Sc-Bi compound Sc5Bi3 (Pnma, no. 62), neutral Bi-site vacancy, site 4c at 0.47 0.25 0.1, Bi-rich / r2SCAN meta-GGA / formation energy: 2.88 eV
Hg5TeS4 (P3m1, no. 156), neutral Te-site vacancy, site 1a at 0 0 0.66, Te-rich / r2SCAN+rVV10 / formation energy: 0.63 eV
lanthanum iron silicide (LaFeSi2) (Cmcm, no. 63), neutral Fe-site vacancy, Fe-rich / r2SCAN meta-GGA / formation energy: 1.17 eV
barium tin phosphide (Ba3Sn2P4) (P21/c, no. 14), neutral Ba-site vacancy, site 4e at 0.26 0.07 0.51, Ba-rich / r2SCAN+rVV10 / formation energy: 4.93 eV